[r²SCAN+rVV10] bare W(110), reaction [C6H5N]H* + Ru(EtCp)2 → [C6H5N]Ru(EtCp)* + EtCpH (Ru(EtCp)2 = bis(ethylcyclopentadienyl)ruthenium) at a full inhibitor layer of aniline (bound by aniline → C6H6N* + ½ H2; 2.7 per nm²), 1.48 nm² cell (remark: not checked against measurements): transition-state energy referenced to the reactants at infinite separation = 2.53 eV, activation energy from the adsorbed state = 3.56 eV, energy change of reaction from isolated reactants to adsorbed products = 2.50 eV
[transition-state theory on optB88-vdW//r²SCAN+rVV10] amorphous SiO2 with 4.1 OH per nm², carrying the product of O-H* + Mo(MeCp)(CO)2(NO) → O-Mo(CO)2(NO)* + MeCpH, reaction Mo(CO)2(NO)* + H2 → Mo(CO)(NO)(H2)* + CO, 1.45 nm² cell, gas at 10 Pa (remark: not checked against measurements; one patch of a glass that a learned potential made; the saddle may be that of another motion; the slab has a lower form): log10(net TOF / s⁻¹) at 150 °C, without competing reactions = -13.6, log10(net TOF / s⁻¹) at 250 °C, without competing reactions = -10.4, log10(net TOF / s⁻¹) at 350 °C, without competing reactions = -8.2, log10(net TOF / s⁻¹) at 450 °C, without competing reactions = -6.6
[transition-state theory on r²SCAN+rVV10] TiN(111), with a full layer of O in the places of the next N, and H on one O in three, carrying the product of O-H* + Mo(MeCp)(CO)2(NO) → O-Mo(CO)2(NO)* + MeCpH, reaction Mo(CO)2(NO)* + H2 → Mo(CO)(NO)(H2)* + CO, 10 Pa gas pressure, 0.93 nm² cell (remark: not checked against measurements): Arrhenius desorption energy E_des of the gaseous product, T = 250 °C = 0.14 eV, log10 of the pre-exponential of the product desorption step in s⁻¹ at 250 °C = 13.8, log10 k in s⁻¹ for the product desorption step at 250 °C = 12.5
[transition-state theory on rev-vdW-DF2//r²SCAN+rVV10] a-HfO2 slab with 6.7 surface OH per nm², reaction HfCl4 → HfCl3* + Cl* at a full inhibitor layer of 1,2-ethanedithiol (bound by ethanedithiol + OH* → C2H5S2* + H2O; 3.3 per nm²), 10 Pa gas pressure, 1.19 nm² cell (remark: not checked against measurements; one patch of a glass that a learned potential made; with estimated vibrations): log10 of the first-order rate constant for reaction of the adsorbed species, in s⁻¹, at 250 °C = 1.7
[HSE06-D3(BJ)//r²SCAN+rVV10] a-Al2O3 slab with 7.2 surface OH per nm², reaction O-[C6H12BO2]* + MoO2Cl2 → O-MoO2Cl* + [C6H12BO2]Cl at a full inhibitor layer of pinacolborane (bound by HBpin + H* → BC6H12O2* + H2; 2.7 per nm²), cell footprint 1.11 nm² (remark: not checked against measurements; one patch of a glass that a learned potential made; the slab has a lower form): energy change of reaction from isolated reactants to adsorbed products = -0.09 eV, net reaction energy with reactants and products at infinite separation = 0.33 eV
[transition-state theory on optB88-vdW//r²SCAN+rVV10] bare Ru(0001) slab, tricarbonyl(trimethylenemethane)ruthenium adsorbed on a full inhibitor layer of (tert-butyl)(dimethylamino)dimethylsilane (bound by SiMe2(tBu)(NMe2) → SiC8H20N* + ½ H2; 1.9 per nm²), 10 Pa gas pressure, 1.57 nm² cell (remark: not checked against measurements; it binds more strongly between the inhibitors; with estimated vibrations): log10 of the equilibrium fractional coverage by the intact molecule at 250 °C, ignoring reactions = -6.9
[rev-vdW-DF2//r²SCAN+rVV10] bare Cu(111) slab, reaction Ru(tmm)(CO)3 → Ru(tmm)(CO)2* + CO* (Ru(tmm)(CO)3 = tricarbonyl(trimethylenemethane)ruthenium) at a full inhibitor layer of hexafluoroacetylacetone (enol) (bound by Hhfac → C5HO2F6* + ½ H2; 2.7 per nm²), less one molecule per cell,, cell footprint 1.48 nm² (remark: not checked against measurements; the inhibitors move aside, over an unknown barrier): shift of the transition-state energy by the inhibitor, inhibited less uninhibited surface, each at its best site = -0.06 eV
[transition-state theory on rev-vdW-DF2//r²SCAN+rVV10] amorphous Si3N4 with 4.3 NH2 and 4.3 NH per 100 Å² of surface, reaction [C7H5O2]* + Hf(NMe2)4 → NMe2* + [C7H5O2]Hf(NMe2)3 (Hf(NMe2)4 = tetrakis(dimethylamido)hafnium) at a full inhibitor layer of benzoic acid (bound by PhCOOH + NH2* → C7H5O2* + NH3; 4.3 per nm²), less one molecule per cell,, 10 Pa gas pressure, 1.16 nm² cell (remark: not checked against measurements; from a constrained structure, not a true saddle; its edge-sharing tetrahedra may be unusually reactive; one patch of a glass that a learned potential made; the slab has a lower form; with estimated vibrations): log10 of the first-order rate constant for reaction of the adsorbed species, in s⁻¹, at 250 °C = -35.4
[rev-vdW-DF2//r²SCAN+rVV10] hydroxylated hexagonal La2O3(0001) slab with a surface OH concentration of 10.0 nm⁻², reaction Ru(tmm)(CO)3 → RuC7H6O3* (in which the surface's O-H bond parts; Ru(tmm)(CO)3 = tricarbonyl(trimethylenemethane)ruthenium) at a full inhibitor layer of aniline (bound by aniline + OH* → C6H6N* + H2O; 3.3 per nm²), cell footprint 1.20 nm² (remark: not checked against measurements; the inhibitors move aside, over an unknown barrier; the slab has a lower form; the surface has many forms, and lower ones may exist): transition-state energy referenced to the reactants at infinite separation = 1.27 eV, activation energy from the adsorbed state = 1.90 eV, shift of the transition-state energy by the inhibitor, inhibited less uninhibited surface, each at its best site = 1.28 eV
[r²SCAN+rVV10] Si0.5Ge0.5(100):OH,H with OH on Si and H on Ge in each dimer, alternating sides along the row, reaction Ge-H* + Ru(EtCp)2 → Ge-Ru(EtCp)* + EtCpH (Ru(EtCp)2 = bis(ethylcyclopentadienyl)ruthenium) at a full inhibitor layer of (dimethylamino)trimethylsilane (bound by SiMe3(NMe2) + H* → SiC3H9* + C2H7N; 3.3 per nm²), less one molecule per cell,, cell footprint 1.22 nm² (remark: not checked against measurements; a higher saddle may lie on the way; from a constrained structure, not a true saddle; one random arrangement of the alloy): transition-state energy referenced to the reactants at infinite separation = 2.75 eV, activation energy from the adsorbed state = 3.68 eV, shift of the transition-state energy by the inhibitor, inhibited less uninhibited surface, each at its best site = 1.65 eV
[HSE06-D3(BJ)//r²SCAN+rVV10] AlN(0001), with NH2 on three in four of the top Al atoms and NH3 on the rest, carrying the product of Ru(PhEt)(Et-chd) → Ru(PhEt)* + Et-chd, reaction Ru(PhEt)* + H2 → Ru(H2)* + PhEt (with the co-reactant's H-H bond parted), cell footprint 1.00 nm² (remark: not checked against measurements; a higher saddle may lie on the way; a lower path may exist; the polar slab has an unscreened field; the precursor's own reaction is doubtful): transition-state energy referenced to the reactants at infinite separation = 0.79 eV
[rev-vdW-DF2//r²SCAN+rVV10] Ru(0001) surface covered by disordered RuO2 with 3.8 OH/nm² (Ru native-oxide model), inhibitor layer of pyridine (bound by pyridine → pyridine*), cell footprint 1.57 nm² (remark: r2SCAN+rVV10 missed its lab check on layers' densities and losses; its electronic state is in doubt; one patch of a glass that a learned potential made): reaction energy per additional molecule on increasing the coverage from 0 to 0.6 nm⁻² = -1.49 eV